formula & space group & system & theory & remark & result \\
\hline
loss of neutral Co from gas-phase Co(NH2)⁺ to give NH2⁺ & - & - & ωB97M-V//ωB97X-D3(BJ) & not checked against measurements & E_diss at 0 K 6.78 eV \\
the gas-phase reaction SiMe2Cl2 → SiMe2Cl + Cl & - & - & a collision-limit estimate on r2SCAN-D4//PBE0-D3(BJ) & not checked against measurements & log10 of the upper-bound first-order rate constant (s⁻¹) in the high-pressure limit at 200 °C -34.3; log10 of the upper-bound first-order rate constant (s⁻¹) in the high-pressure limit at 300 °C -25.3; log10 of the upper-bound first-order rate constant (s⁻¹) in the high-pressure limit at 400 °C -18.9 \\
OH-terminated α-cristobalite SiO2(101) with 4.9 single Si-OH groups per nm² & - & band of the O-H stretch of OH bonded to Hf (the 3rd highest in wavenumber of 3 such; one mode per cell) at the reacting site before the step Hf-O-H* + SiCl4 → Hf-O-SiCl3* + HCl (earlier: HfCl4 binds at O-H and loses Cl as HCl, then H2O replaces the grafted group's Cl with OH, releasing HCl (three times)), simulation cell of 1.6 nm² & r2SCAN+rVV10 & - & bond length averaged over the stretching bonds 0.962 Å; bond-projected interatomic force constant in Cartesian coordinates 49.6 eV/Å² \\
monoclinic ZrO2(-111), hydroxylated (4.5 bridging OH per nm²) & - & MoO2Cl2 adsorbed on a full inhibitor layer of aniline (bound by aniline + OH* → C6H6N* + H2O; 2.3 per nm²), supercell area of 1.33 nm² & rev-vdW-DF2//r2SCAN+rVV10 & not checked against measurements & E_ads of the molecule (negative = bound) -1.83 eV \\
NH2/NH-terminated amorphous Si3N4 (4.3 NH2/nm², 4.3 NH/nm²) & - & reaction Ru(tmm)(CO)3 → Ru(tmm)(CO)2* + CO (Ru(tmm)(CO)3 = tricarbonyl(trimethylenemethane)ruthenium) at a full inhibitor layer of CF3COOH (bound by CF3COOH + NH2* → C2O2F3* + NH3; 3.4 per nm²), supercell area of 1.16 nm² & optB88-vdW//r2SCAN+rVV10 & not checked against measurements; its edge-sharing tetrahedra may be unusually reactive; one patch of a glass that a learned potential made; the slab has a lower form & transition-state level, with the zero of energy at the separated reactants 1.46 eV; reaction barrier from the adsorbed state 2.20 eV; increase in TS energy caused by the inhibitor, relative to the uninhibited surface, each at its best site 0.75 eV; energy change of reaction from isolated reactants to adsorbed products 1.26 eV; ΔEr for non-interacting reactants going to non-interacting products 1.45 eV \\
α-stannous oxide & P4/nmm & Nb replacing Sn & HSE06 + a hydrogenic model with r2SCAN's band mass & an unsure finite-size correction; less sure for a partly filled d or f shell; this method missed its lab check & (+1/0) charge transition level above the VBM 0.33 eV; donor ionization energy (+1/0) 0.01 eV \\
NiAl & Pm-3m & step along [010] on the Al-ended (100) surface, unreconstructed, one layer high, from the vicinal (501) surface with terraces 14.3 Å wide, lowest-energy edge termination in PBEsol at midway chemical potentials, whose least coordinated atom is Al with 8 neighbours, with 0.5 fewer Al atoms per period than the crystal and its terraces would have, for the Ni atom with 10 neighbours within 2.98 Å & PBEsol & - & displacement Δz from the ideal bulk site along the outward normal of the vicinal surface -0.10 Å; average bond length change relative to bulk -2.5 %; occupied d-band center relative to the Fermi level -2.15 eV \\
neutral Mn atom interacting with a neutral Mo atom in vacuum & - & lowest state found, φ defined by V(r) = (Z_1Z_2e²/4πε_0r)φ(r) & scalar-relativistic r2SCAN & not checked against measurements & φ(r = 0.6 Å) 0.0381; φ(r = 0.7 Å) 0.0244; φ(r = 0.8 Å) 0.0153; φ(r = 0.9 Å) 0.00979; φ(r = 1 Å) 0.00629; φ(r = 1.1 Å) 0.00401 \\
4H-silicon carbide & P6_3mc & Pt in an interstitial position, net magnetization 0 μB (q = +2), 1 μB (q = +1) & HISS & such barriers missed their lab check, and real ones can be far lower & activation barrier for capture of a hole at charge +1, Marcus model 0.04 eV \\
the gas-phase ligand exchange Ta((CH3)3CN)(N(CH3)2)3 + Si2H6 → TaH((CH3)3CN)(N(CH3)2)2 + CH3N(CH3)SiH2SiH3 & - & - & r2SCAN-D4//ωB97X-D3(BJ) & not checked against measurements & ΔrH(298 K) 55.3 kJ mol⁻¹ \\
H2S on GaAs(110) with full OH coverage of the top Ga atoms and full H coverage of the top As atoms (one per atom) & - & coverage 0.74 per nm², reacted: split into SH (on Ga) and H (on O), 1 S-H bond opened & HSE06-D3//r2SCAN+rVV10 & not checked against measurements; the surface is metastable, as it has a lower form; other products may be lower & adsorption energy of the reacted state relative to the gas-phase molecule (negative if exothermic) -0.64 eV \\
neutral Kr atom interacting with a neutral La atom in vacuum & - & lowest state found, referenced to the free atoms & scalar-relativistic PBE0 & not checked against measurements & interaction energy at a separation of 0.35 Å 7924.8 eV; interaction energy at a separation of 0.4 Å 5416.3 eV; interaction energy at a separation of 0.45 Å 3847.9 eV; interaction energy at a separation of 0.5 Å 2836.8 eV; interaction energy at a separation of 0.6 Å 1645.6 eV; interaction energy at a separation of 0.7 Å 974.8 eV \\